Q: What does ωB97M-V//r²SCAN+rVV10 give for atomic nitrogen on clean a-InGaZnO₄ (coverage of 0.86 × 10¹⁴ cm⁻²) (remark: not checked against measurements; one small patch, and a learned potential made the glass; a bond of the surface opens)?
A: The energy of adsorption, negative when adsorption is favorable is -2.22 eV and the adsorption energy with respect to 1/2 N₂(g) is 2.79 eV.

Task: estimate the HSE06 result for interstitial O in a non-crystalline In-Ga-Zn mixed oxide (In:Ga:Zn = 1:3:2 by moles of metal) (at a site where it rests at charge 0 as a peroxide ion, with O bonded to Ga at 1.87 Å, Zn at 2.05 Å, and O bonded to Zn at 2.07 Å, In at 2.14 Å, Fermi level at the conduction band minimum, against ½O2) (remark: a learned potential made the glass; not checked against measurements, and a related check on crystals missed; a single hole may be bound too weakly; one site in one model; a lower form of another sort isn't counted).
Answer: formation energy of the defect in the -1 charge state 0.47 eV

Task: estimate the r²SCAN+rVV10 result for SiH4 adsorbed on β-Si3N4(0001) with 6.0 OH and 6.0 NH per nm² (coverage 0.67 per nm², intact) (remark: the surface is metastable, as it has a lower form).
Answer: adsorbate charge state from Bader charge analysis (net charge, electron gain negative) 0.02 e and adsorption-induced vacuum level shift -0.09 eV

Task: estimate the r²SCAN + T-matrix and Boltzmann transport result for C on O's site in β-Ga2O3 in C2/m (threefold (two tetrahedral Ga neighbors) O site, charge +4, C relaxed off the site, like an interstitial beside a vacancy, no free-carrier scattering, 1e20 defects/cm³) (remark: this method missed its lab check on dopants that give free carriers; the defect's scattering is probably a little low; the longest shear waves are probably too slow; rough, as a distortion around the defect is nearly unstable).
Answer: ⟨τph-def⁻¹⟩ at 1 THz (IFC perturbation only) 12 ns⁻¹

Task: estimate the HSE06 on r²SCAN geometries result for GaAs (space group F-43m) doped with 8.1×10²⁰ cm⁻³ Si occupying 3.7% of the Ga sublattice (neutral dopants arranged periodically, fixed undoped r2SCAN cell, without spin-orbit interaction) (remark: not checked against measurements).
Answer: εF − εc for rigid undoped-host bands at matched electron concentration 0.765 eV and DOS at the Fermi level in the rigid-band approximation (undoped host, same electron density) 5.6e+21 per eV per cm³

Q: What does DD-RSH-CAM give for Nb incorporated on the Mg sublattice in rock-salt magnesium oxide?
A: The dNN(Nb–O) at q = +3 is 1.97 Å, the off-center displacement of Nb (charge state +3) is 0.00 Å, the dNN(Nb–O) at q = +2 is 1.99 Å, the off-center displacement of Nb (charge state +2) is 0.00 Å, the dNN(Nb–O) at q = +1 is 2.11 Å and the off-center displacement of Nb (charge state +1) is 0.01 Å.

Task: estimate the r²SCAN+rVV10 result for a lone Cu atom adsorbed on Ta(110) with both in-plane lattice constants expanded by 1.5%.
Answer: shortest distance to an Ta atom at the transition state of the lowest-barrier hop 2.51 Å, elevation above the unadsorbed surface's outermost atom at the activated state of the easiest hop 1.97 Å, Bader charge at the transition state of the lowest-barrier hop -0.43 e and abs(ms) of the adatom from Hirshfeld partitioning, saddle point of the lowest-barrier hop 0.00 μ_B

Q: What does rev-vdW-DF2 give for the SiHI₂/NiSi(111) adsorption system (Ni/Si-terminated, precovered with 2.6 Si atoms nm⁻²) (lateral cell area: 1.16 nm²) (remark: this method missed its lab check on clean surfaces; an adsorbed state may be short-lived)?
A: The shift in adsorption energy vs. the clean surface (positive if weaker) is 0.45 eV.

Q: What does RPBE//rev-vdW-DF2 give for Al(C₂H₅)₃(ads) on (Al,Sc)-terminated Al₃Sc(111) with Cl preadsorbed at 6.9 nm⁻² (lateral cell area: 1.16 nm²) (remark: the same calculation in rev-vdW-DF2 missed its lab check on clean surfaces; it binds differently on the clean surface)?
A: The shift in adsorption energy vs. the clean surface (positive if weaker) is 0.40 eV.

Q: What does r²SCAN on HSE06 geometries give for interstitial O paired with interstitial O in corundum (alumina) (charge -1, spin 1/2, about C1 symmetry, nucleus: O with 3 Al at 1.80 to 1.86 Å, 2.19 Å from the atom with the most spin) (remark: this charge is never the stable one)?
A: The ¹⁷O quadrupole coupling constant is 3.65 MHz and the net spin within the atom's Voronoi cell is 0.062 electrons.

Q: What does r²SCAN+rVV10 give for a free-standing (110) film of 8 cation layers cut from monoclinic (P21/c) HfO2 (with 3 HF taken up on each face per 38 Å² cell) (remark: not checked against measurements)?
A: The surface energy γ (mean of both faces, relative to the crystal and free HF at 0 K) is -0.87 J/m2, the relative energy (references: bulk monoclinic P21/c and free HF, 0 K) is -258.4 meV per cation and the reaction energy per HF taken up by the bare film (negative if exothermic) is -2.186 eV.

Task: estimate the optB88-vdW//rev-vdW-DF2 result for the reaction Rh(cyclo[C(CHCH3)CHCHCHCH])(chd)* → Rh(chd)* + cyclo[C(CHCH3)CHCHCHCH]* on Rh(111) (chd: 1,3-cyclohexadiene) (remark: this method puts whole depositions too far uphill).
Answer: energy of reaction with all species adsorbed separately -0.37 eV

Task: estimate the HISS result for N-doped amorphous Ga-Zn-O (one N_O, Ga:Zn = 2:1) (at an O position whose bonds measured 1.85 and 1.92 Å to Ga and 2.20 and 2.24 Å to Zn before the defect was created) (remark: a learned potential made the glass; not checked against measurements, and a related check on crystals missed; one site in one model; may include the glass's own relaxation).
Answer: (+/−) defect level below the bottom of the conduction band 1.89 eV and (+/−) defect level above the top of the valence band 2.35 eV

Task: estimate the RPBE on rescaled r²SCAN geometries result for an isolated [111] nanowire with a diameter of 1.22 nm, made of iridium in Fm-3m, No. 225 (55 atoms per unit cell).
Answer: g(EF), electronic density of states per atom at the Fermi level 1.27 states/(eV atom)

Task: estimate the LC-ωPBE-D3(BJ)/SMD//B3LYP-D4 result for the cleavage of the Si-Si bond in the Si model cluster SiH₂(SiH₃)-SiH₃ by HO₂⁻ in aqueous solution with retention of the anion's O-O bond (explicit solvation by 3 further H2O, 1 mol dm⁻³ etchant, by an associative mechanism) (remark: this method missed its lab check; the change with temperature is unreliable; rough, as its top isn't a saddle).
Answer: lg(k/s⁻¹) per bond from Eyring theory at 80 °C and c(etchant) = 1 mol/L -0.9

Task: estimate the r²SCAN+rVV10 on rev-vdW-DF2 geometries result for an ordered monolayer of the alkene C20H40 (Si-H* + R-CH=CH2 → Si-CH2CH2R*, R = octadecyl) on (2×1)-reconstructed Si(100) surface with each dimer atom capped by a single H (areal density 3.38 nm⁻², 2-molecule supercell) (remark: not checked against measurements).
Answer: monolayer formation energy per molecule from the uncoated substrate and the vapor (negative values favorable) -3.00 eV

Q: What does optB88-vdW//rev-vdW-DF2 give for Mo(CO)₆ on Si-terminated tetragonal MoSi₂(112) with 2.4 preadsorbed Cl atoms per nm² (lateral cell area: 1.65 nm²) (remark: the same calculation in rev-vdW-DF2 missed its lab check on clean surfaces; an adsorbed state may be short-lived; it binds differently on the clean surface)?
A: The shift in adsorption energy vs. the clean surface (positive if weaker) is -0.07 eV.

Task: estimate the HISS result for a Si dangling bond (backed by three N) with P in place of the Si near the interface of Si3N4 on the polar faces of GaN (1.0 Å into the amorphous Si3N4 from interface 2, the N face, (000-1), of GaN against Si3N4) (remark: one site in one model; not checked against measurements).
Answer: passivation reaction energy (negative if exothermic) exchanging atoms with black P and Si (Fermi level at mid-gap of GaN) 2.16 eV

Q: What does r²SCAN give for a Zn atom (bonded to 4 O; 3.65 Å from the defect) at an O vacancy (charge +2; the missing O was bonded to 3 In; nearest metals In at 2.1 Å, In at 2.3 Å, In at 2.9 Å, Zn at 2.9 Å and Zn at 3.1 Å) in a-In-Zn-O (cation ratio In:Zn = 1:5) (remark: not checked against measurements; a learned potential made the glass; includes a lasting rearrangement of the glass; without the cell's charged background, about 0.2 eV higher per unit of positive charge; with the core hole its sign may differ)?
A: The ΔEB(Zn 1s, initial state) with respect to the pristine-film Zn average is 0.19 eV and the Zn 1s binding energy shift without final-state effects, relative to the same atom in the absence of the defect is 0.23 eV.

Q: What does r²SCAN give for a Zn atom (bonded to 4 O; 3.87 Å from the defect) at interstitial H (charge -1; as a hydroxyl; nearest metals Ga at 2.4 Å, Zn at 2.4 Å, Zn at 2.7 Å, Zn at 3.1 Å and Zn at 3.2 Å) in a-Ga-Zn-O (cation ratio Ga:Zn = 1:1) (remark: such values missed their lab check; a learned potential made the glass; metals trap two of the electrons, and in HSE06 such forms are almost never as stable as charge +1; includes a lasting rearrangement of the glass; the sign means little, as η is near 1)?
A: The ⁶⁷Zn NMR quadrupolar coupling parameter C_Q is 11.2 MHz and the quadrupolar asymmetry parameter ηQ is 0.99.

Task: estimate the PBE0-D3(BJ)/SMD//B3LYP-D4 result for the aqueous cleavage of the Si-O bond of Si(CH3)-O at a corner of the cage Si4O6, whose other corners bear H (a cluster model of a low-k organosilicate) by HF2⁻ (explicit solvation by 3 further H2O, 1 mol dm⁻³ etchant, by an associative mechanism) (remark: this method missed its lab check).
Answer: Gibbs free energy of activation ΔG‡ at 25 °C for the greatest climb from the reactants or any previously reached minimum 53.4 kJ mol⁻¹ and lg(k/s⁻¹) per bond from Eyring theory at 25 °C and c(etchant) = 1 mol/L 3.4

Task: estimate the PBE0-D3(BJ)//ωB97X-D3(BJ) result for neutral loss of SiH₃ on electron ionization of gaseous Sb(SiH₃)₂ (products: Sb(SiH₃)⁺ + SiH₃ + 2 e⁻) (remark: not checked against measurements).
Answer: thermodynamic threshold (T = 0 K) 10.65 eV

Q: What does r²SCAN give for an In atom (neighbours O at 2.13, 2.17, 2.18, 2.19, 2.25 and 2.26 Å; nearest metal In at 2.99 Å; 2.72 Å from the defect) at interstitial H (charge +1; as a hydroxyl; nearest metals Zn at 2.5 Å, Zn at 2.6 Å, In at 2.7 Å, In at 2.8 Å and Ga at 2.9 Å) in non-crystalline In–Ga–Zn oxide with [In]:[Ga]:[Zn] = 1:1:2 (remark: such values missed their lab check, which had only other elements; a learned potential made the glass; includes a lasting rearrangement of the glass)?
A: The C_Q (e²qQ/h) of ¹¹⁵In is 140 MHz and the quadrupolar asymmetry parameter ηQ is 0.69.

Task: estimate the RPBE//rev-vdW-DF2 result for MoO(NH₂)Cl₃(ad) → MoO(NH)Cl₃(ad) + H(ad) on β-Mo₂N(001) (Mo/N-terminated).
Answer: forward activation barrier from the adsorbed reactant 1.60 eV